According to GGA-PBEsol, Pb2Sb2O4BrCl in Amm2 (-1.6% uniaxial strain along [001]) has a total energy per atom referenced to zero strain of 0.692 meV per atom and a uniaxial tensile stress (negative in compression) of -0.740 GPa.
At the GGA-PBEsol level, Ba2SrAs2 in P-3m1 (-0.75% biaxial strain in the (0001) plane) shows a total energy per atom referenced to zero strain of 0.774 meV per atom and an average of the two in-plane principal stresses (tension taken as positive) of -0.467 GPa.
According to PET-OMAD-S+D3(BJ) (machine-learned potential), GaBP2 in P3m1 (-3% biaxial strain in the (0001) plane) has a total energy per atom referenced to zero strain of 21.32 meV per atom and an average of the two in-plane principal stresses (tension taken as positive) of -7.767 GPa.
At the r²SCAN level, ordered In1.5Al0.5Se3 in R3 (+0.75% biaxial strain in the (0001) plane) shows a total energy per atom referenced to zero strain of 1.182 meV per atom and an average of the two in-plane principal stresses (tension taken as positive) of 1.014 GPa.
According to MACE-MPA-0 (machine-learned potential), La3Tl3S3TeSe2 in Cm (+3.6% shear strain between [100] and [010]) has a total energy per atom referenced to zero strain of 2.757 meV per atom and a stress in shear of 0.757 GPa.
According to PBEsol+D3, alpha-HgS (-0.8% biaxial strain in the (11-20) plane) has a total energy per atom referenced to zero strain of 0.954 meV per atom and an average of the two in-plane principal stresses (tension taken as positive) of -0.954 GPa.
According to r2SCAN+D3(BJ), InGaS3 in Cmc21 (-0.75% biaxial strain in the (010) plane) has a total energy per atom referenced to zero strain of 1.089 meV per atom and an average of the two in-plane principal stresses (tension taken as positive) of -1.064 GPa.
At the LDA level, rocksalt MgO (+3.6% biaxial strain in the (110) plane) shows a total energy per atom referenced to zero strain of 27.31 meV per atom and an average of the two in-plane principal stresses (tension taken as positive) of 13.12 GPa.
According to PET-OMat-S (machine-learned potential), Sc3Zn2Ga in P-3m1 (-0.8% biaxial strain in the (0001) plane) has a total energy per atom referenced to zero strain of 1.464 meV per atom and an average of the two in-plane principal stresses (tension taken as positive) of -1.579 GPa.
According to SevenNet-l3i5 (machine-learned potential), CrB in Cmcm (+2.4% shear strain between [100] and [010]) has a total energy per atom referenced to zero strain of 2.209 meV per atom and a stress in shear of 3.517 GPa.
At the HSE level, cubic TiS2 in Fd-3m (-0.75% biaxial strain in the (110) plane) shows a total energy per atom referenced to zero strain of 1.260 meV per atom and an average of the two in-plane principal stresses (tension taken as positive) of -1.045 GPa.
According to r²SCAN, GaAl2P2Sb in I-4m2 (-3.6% uniaxial strain along [001]) has a total energy per atom referenced to zero strain of 7.642 meV per atom and a uniaxial tensile stress (negative in compression) of -2.777 GPa.